DFT results

[LDA + Kubo-Greenwood on PBEsol geometries] NiSi in Pnma, randomly placed Mg atoms on Si sites, 3.1 per 100 lattice sites, or 6% of the Si sites, atoms at rest, averaged over directions (remark: over 15% unsure, as the sampled cells differ): ρ_res = 22.5 μΩ·cm, specific residual resistivity of the defects ρ0/c = 7.2 μΩ cm per % of sites